First-principles data

PET-OMat-S (machine-learned potential) gives AlCuNiZr (P-3m1) a lowest Γ-point phonon frequency excluding acoustic modes (imaginary reported as negative) of 118.4 cm^-1.
HSE06+BSE predicts that AlGaLa2O6 (R-3) has a 589 nm refractive index with excitonic contributions included of 2.083.